Simulation summary

Q: What does r2SCAN on HSE06 geometries give for a Ta dopant on a Hf site paired with an Y dopant on a Hf site in monoclinic hafnia (charge +1, spin 1/2, about C1 symmetry, nucleus: Ta with 7 O at 1.90 to 2.20 Å, part of the defect, 3.71 Å from the atom with the most spin) (remark: transition-metal guests' couplings missed their lab check; the isotropic part lacks core polarization; in a test radical the isotropic part was over 25% off the all-electron value)?
A: The axial component b of the ¹⁸¹Ta hyperfine tensor (A∥ = A<sub>iso</sub> + 2b) is 0.12 MHz.

Task: estimate the r2SCAN on HSE06 geometries result for a F dopant on an O site paired with a Ta dopant on a Hf site in HZO [Pc, monoclinic] (polar orthorhombic phase, Hf and Zr in alternate (001) planes, charge -1, spin 1/2, on the O site with 2 Hf and 2 Zr at a mean 2.19 Å, about C1 symmetry, nucleus: Ta with 6 O at 1.99 to 2.42 Å and 1 Zr at 2.91 Å, part of the defect and with the most spin) (remark: transition-metal guests' couplings missed their lab check; this charge is never the stable one; the orbital term is left out, and may be large; the isotropic part lacks core polarization; in a test radical the isotropic part was over 25% off the all-electron value).
Answer: axial component b of the ¹⁸¹Ta hyperfine tensor (A∥ = A<sub>iso</sub> + 2b) 36.1 MHz